Computed values

crystal & symmetry & method & result \\
\hline
NbW₃Fe₈ & P3m1 & r2SCAN meta-GGA & plasma frequency 2.63 eV; rms Fermi velocity 2.53 ×10⁵ m/s; resistivity times mean free path 19.1 ×10⁻¹⁶ Ω m²; lowest plasma frequency 2.40 eV; highest plasma frequency 2.74 eV; resistivity times mean free path along best axis 18.4 ×10⁻¹⁶ Ω m² \\
CeIrAl & Pnma & r2SCAN meta-GGA & log moment slope with log volume 5.92; hydrostatic bulk modulus 118 GPa \\
Ba₃SnO₅ & I4/mcm & r2SCAN meta-GGA & electron density of states mass 0.47 m_e; effective density of conduction states at 300 K 8.2e+18 per cm³; distance to the next conduction band 0.78 eV; hole mass 1.4 m_e; hole density of states mass 8.2 m_e; effective density of valence states at 300 K 5.9e+20 per cm³ \\
Ba₃Ga₂As₄ & C2/m & r2SCAN+rVV10 & states at the Fermi level 0.046 per eV per atom \\
KLiCoO3 & Cmcm & r2SCAN+U & formation energy -1.50 eV/atom \\
Na₄LiCe₃S₈ & R3̄m & r2SCAN meta-GGA & formation energy -1.85 eV/atom \\
Sr9Ge3N2 & P-3m1 & r2SCAN meta-GGA & formation energy -0.64 eV/atom \\
Ti₂Zn₃Ga₃ & Pmmm & r2SCAN meta-GGA & interband ε2 (0.5 eV) 16; interband ε2 (0.75 eV) 12; interband ε2 (1 eV) 13; interband ε2 (1.25 eV) 14; interband ε2 (1.5 eV) 18; interband ε2 (2 eV) 20 \\
ScNiZn4 & C2/m & r2SCAN meta-GGA & nearest neighbours (Ni–Zn) 2.44 Å; nearest neighbours (Sc–Ni) 2.63 Å \\
Sc₃SnN & Cmmm & r2SCAN meta-GGA & elastic constant (C44) 67.3 GPa; elastic constant (C55) 80.8 GPa; elastic constant (C66) 48.0 GPa \\
Mg₄SiS₆ & Cc & r2SCAN shifted to the HSE06 gap & onset of direct absorption at 1 per μm 4.59 eV; calculated onset above band gap 0.78 eV; onset of direct absorption at 10 per μm 5.39 eV; direct absorption at 589 nm 0.00 per μm; efficiency of an ideal solar cell 0.5 μm thick by direct absorption 0.0 % \\
C₁₀H₁₈CoN₂O₈ & P2₁/c & r2SCAN+rVV10 & magnetisation 0.10 T \\